{"formula": "KTcO3", "sg": "P21/m", "case": "(001) surface, 13.0 Å film", "xc": "BEEF-vdW", "remark": "doubtful: it includes the strain energy of another functional's geometry", "surface energy γ [J/m²]": 0.15}
{"formula": "(11-20)-oriented rhombohedral Zn2Au4YMg surface", "sg": "R-3m", "case": "11.2-Å-thick slab", "xc": "r2SCAN", "surface energy γ [J/m²]": 1.08}
{"formula": "hexagonal MgO (magnesium oxide)", "sg": "P63mc", "case": "(10-10) facet, 11.3-Å-thick slab", "xc": "MACE-MPA-0 (machine-learned potential)", "surface energy γ [J/m²]": 1.40, "lab value": "MgO (Fm-3m): mean surface energy = 1 J/m² (298 K)"}
{"formula": "(010)-oriented arsenopyrite-type FeAsTe surface", "case": "12.1-Å-thick slab", "xc": "r2SCAN", "surface energy γ [J/m²]": 1.05}
{"formula": "(001)-oriented tetragonal Pd2Ta surface", "sg": "I4/mmm", "case": "16.7-Å-thick slab", "xc": "HSEsol", "remark": "doubtful: it includes the strain energy of another functional's geometry", "surface energy γ [J/m²]": 2.46}
{"formula": "(100)-oriented tetragonal CuNi2Hf surface", "sg": "I4/mmm", "case": "5.6-Å-thick slab", "xc": "HISS+SOC", "remark": "doubtful: it includes the strain energy of another functional's geometry", "surface energy γ [J/m²]": 2.29}
{"formula": "(110)-oriented cubic InCu2Mn surface", "sg": "Fm-3m", "case": "4.3-Å-thick slab", "xc": "r2SCAN", "surface energy γ [J/m²]": 1.16}
{"formula": "(100)-oriented tetragonal GaAgMg2Ba surface", "sg": "I4mm", "case": "9.3-Å-thick slab", "xc": "PBEsol", "surface energy γ [J/m²]": 0.78}
{"formula": "(010)-oriented monoclinic InGeTe3 surface", "sg": "P21/m", "case": "8.5-Å-thick slab", "xc": "r2SCAN", "surface energy γ [J/m²]": 0.25}
{"formula": "(100)-oriented tetragonal Al5CuNi2Ti2 surface", "sg": "P4/mbm", "case": "4.3-Å-thick slab", "xc": "MACE-MPA-0 (machine-learned potential)", "surface energy γ [J/m²]": 1.74}
{"formula": "(11-20)-oriented rhombohedral CuAu3 surface", "sg": "R-3m", "case": "8.5-Å-thick slab", "xc": "SevenNet-0 (machine-learned potential)", "surface energy γ [J/m²]": 0.99}
{"formula": "(11-20)-oriented rhombohedral Sc3C surface", "sg": "R-3m", "case": "9.8-Å-thick slab", "xc": "HISS", "remark": "doubtful: it includes the strain energy of another functional's geometry", "surface energy γ [J/m²]": 1.60}